Calculated properties

Calculations on Sc7B10S2 (P-6m2) with phonons alone in r²SCAN, at 300 K yield a r2SCAN electron mean free path at 300 K, including any spin-orbit correction of 9.2 nm and a resistivity due to electron-phonon scattering at 300 K of 17.54 μΩ cm.
Calculations on Zr3O (P6322) with phonons alone in r²SCAN, at 300 K yield a r2SCAN electron mean free path at 300 K, including any spin-orbit correction of 2.3 nm and a phonon-limited electrical resistivity at 300 K (r2SCAN, including any spin-orbit correction) of 111.77 μΩ cm.
Calculations on Co₃Al₃Si₄ (cobalt aluminum silicide) (No. 229) with phonons alone in r²SCAN, at 300 K yield a r2SCAN electron mean free path at 300 K, including any spin-orbit correction of 7.5 nm and a resistivity due to electron-phonon scattering at 300 K of 30.43 μΩ cm.
Calculations on TaMo intermetallic (No. 74) with the Boltzmann equation for a metal (on r²SCAN's electron-phonon coupling, with PBEsol's spin-orbit correction) yield a r2SCAN electron mean free path at 300 K, including any spin-orbit correction of 12.7 nm, a resistivity due to electron-phonon scattering at 300 K of 7.21 μΩ cm, a line resistivity at 8 nm linewidth and 300 K (square cross-section, r2SCAN with any spin-orbit coupling correction) of 14.1 μΩ cm, a Drude momentum relaxation time of electrons at 300 K in r2SCAN, with any spin-orbit coupling correction included of 16.0 fs, a resistivity anisotropy ρ_max/ρ_min (r2SCAN, with any spin-orbit correction) of 1.58 and a lowest principal value of ρe-ph at 300 K from r2SCAN with any correction for spin-orbit interaction of 5.91 μΩ cm.
With phonons alone in r²SCAN, at 300 K, we obtain for YNbB₄ (yttrium niobium boride) (No. 191) a r2SCAN electron mean free path at 300 K, including any spin-orbit correction of 15.2 nm and a phonon-limited electrical resistivity at 300 K (r2SCAN, including any spin-orbit correction) of 22.96 μΩ cm.
With the Boltzmann equation for a metal (on r²SCAN's electron-phonon coupling, with PBEsol's spin-orbit correction), we obtain for TlOsOBr₄ (No. 12) a r2SCAN electron mean free path at 300 K, including any spin-orbit correction of 7.7 nm, a phonon-limited electrical resistivity at 300 K (r2SCAN, including any spin-orbit correction) of 89.12 μΩ cm, a line resistivity at 8 nm linewidth and 300 K (square cross-section, r2SCAN with any spin-orbit coupling correction) of 46.0 μΩ cm, a Drude momentum relaxation time of electrons at 300 K in r2SCAN, with any spin-orbit coupling correction included of 19.5 fs, a ratio of the largest to the smallest principal resistivity of 32.59 and a phonon-limited resistivity along the most conductive direction at 300 K of 38.75 μΩ cm.
With the Boltzmann equation for a metal (on r²SCAN's electron-phonon coupling, with PBEsol's spin-orbit correction), we obtain for Hf₃SiN (No. 63) a r2SCAN electron mean free path at 300 K, including any spin-orbit correction of 6.5 nm, a phonon-limited electrical resistivity at 300 K (r2SCAN, including any spin-orbit correction) of 31.58 μΩ cm, a line resistivity at 8 nm linewidth and 300 K (square cross-section, r2SCAN with any spin-orbit coupling correction) of 25.5 μΩ cm, a Drude momentum relaxation time of electrons at 300 K in r2SCAN, with any spin-orbit coupling correction included of 13.4 fs, a ratio of the largest to the smallest principal resistivity of 3.68 and a phonon-limited resistivity along the most conductive direction at 300 K of 17.74 μΩ cm.
Calculations on Mo₂RuAl₄B₂ (molybdenum ruthenium aluminum boride) (No. 119) with phonons alone in r²SCAN, at 300 K yield a r2SCAN electron mean free path at 300 K, including any spin-orbit correction of 10.4 nm and a phonon-limited electrical resistivity at 300 K (r2SCAN, including any spin-orbit correction) of 33.46 μΩ cm.
Calculations on La₂ZnO₂ (lanthanum zinc oxide) (No. 139) with phonons alone in r²SCAN, at 300 K yield a r2SCAN electron mean free path at 300 K, including any spin-orbit correction of 4.4 nm and a phonon-limited electrical resistivity at 300 K (r2SCAN, including any spin-orbit correction) of 65.16 μΩ cm.
With phonons alone in r²SCAN, at 300 K, we obtain for As₃Se₂ (No. 166) (remark: relaxed again to a c axis 7% longer than its try's) a r2SCAN electron mean free path at 300 K, including any spin-orbit correction of 4.3 nm and a resistivity due to electron-phonon scattering at 300 K of 68.18 μΩ cm.
Calculations on Ti₄ON₃ (No. 221) with phonons alone in r²SCAN, at 300 K yield a r2SCAN electron mean free path at 300 K, including any spin-orbit correction of 2.3 nm and a phonon-limited electrical resistivity at 300 K (r2SCAN, including any spin-orbit correction) of 27.25 μΩ cm.
With the Boltzmann equation for a metal (on r²SCAN's electron-phonon coupling, with PBEsol's spin-orbit correction), we obtain for Y3BiTe2 (Immm) a r2SCAN electron mean free path at 300 K, including any spin-orbit correction of 4.9 nm, a phonon-limited electrical resistivity at 300 K (r2SCAN, including any spin-orbit correction) of 36.05 μΩ cm, a line resistivity at 8 nm linewidth and 300 K (square cross-section, r2SCAN with any spin-orbit coupling correction) of 46.4 μΩ cm, a Drude momentum relaxation time of electrons at 300 K in r2SCAN, with any spin-orbit coupling correction included of 6.4 fs, a ratio of the largest to the smallest principal resistivity of 1.11 and a phonon-limited resistivity along the most conductive direction at 300 K of 34.47 μΩ cm.